| crystal | symmetry | case | functional | result | measured |
|---|---|---|---|---|---|
| Ba2LaRuO6 | R-3, rhombohedral | at a pressure of 5 GPa | DFT-PBE | lattice constant a 6.059 Å; lattice parameter c 14.58 Å; mass per unit volume 6.564 g/cm3; average nearest-neighbor distance 2.158 Å; shortest Ru nearest-neighbor distance 1.961 Å | - |
| alpha-trisilicon tetranitride | - | - | DFT-PBE | lattice constant a 7.809 Å; lattice parameter c 5.661 Å; mass per unit volume 3.117 g/cm3; average nearest-neighbor distance 1.739 Å; minimum distance from N to its nearest neighbors 1.733 Å; distance from nitrogen to the furthest atom in its first coordination sphere 1.761 Å | a = 7.766, c = 5.615 Å (trigonal), density = 3.184 g/cm³ (α, calculated from lattice constants) |
| CaZnFe4O8 | R3m, rhombohedral | - | DFT-PBE | lattice constant a 5.945 Å; lattice parameter c 15.48 Å; mass per unit volume 4.802 g/cm3; average nearest-neighbor distance 1.971 Å; minimum distance from Fe to its nearest neighbors 1.915 Å; distance from iron to the furthest atom in its first coordination sphere 2.219 Å | - |
| Sr2TiVO6 | P4/mmm | - | DFT-PBE | lattice constant a 5.531 Å; lattice parameter c 3.898 Å; mass per unit volume 5.152 g/cm3; average nearest-neighbor distance 2.104 Å; minimum distance from Sr to its nearest neighbors 2.761 Å; distance from strontium to the furthest atom in its first coordination sphere 2.766 Å | - |
| Zr2HF | P-4m2, tetragonal | at a pressure of 6 GPa | DFT-PBE | lattice constant a 3.199 Å; mass per unit volume 6.032 g/cm3; average nearest-neighbor distance 2.042 Å | - |
| LiGaAsCl | I212121, orthorhombic | (010) in-plane biaxial strain of +1% | DFT-PBE | lattice constant a 6.020 Å; lattice constant b 5.965 Å; lattice parameter c 10.64 Å; mass per unit volume 3.252 g/cm3; average nearest-neighbor distance 2.426 Å; minimum distance from Ga to its nearest neighbors 2.392 Å | - |
| Zn3Bi2 | Pn-3m, cubic | at a pressure of 1.5 GPa | DFT (r2SCAN) | lattice constant a 6.419 Å; mass per unit volume 7.710 g/cm3; average nearest-neighbor distance 2.780 Å | - |
| In6As5Sb | Pm, monoclinic | - | DFT (r2SCAN) | lattice constant a 7.577 Å; lattice constant b 4.373 Å; lattice parameter c 10.71 Å; mass per unit volume 5.544 g/cm3; angle between the a and c axes of the conventional cell 90.04 degrees | - |